Calculated properties

Formula, System, Method, Remark, Binding energy Eb of the iridium 4f7/2 level with respect to the Fermi energy after calibration to one experimental line [eV], EB(Ir 4f7/2) − EB(substrate Ir 4f7/2) [eV]
bare Ir(111), "surface Ir atom (bonded to H and 9 Ir; level with the adsorbate-free surface's top heavy atom; one of 4 alike) beside reacted AsH3 (split into As (on Ir) and 3 × H (on Ir)), coverage 0.98 per nm²", RPBE ΔSCF on r2SCAN+rVV10 geometries, "its lab check passed, but had no case like this; other products may be lower", 60.36, -0.44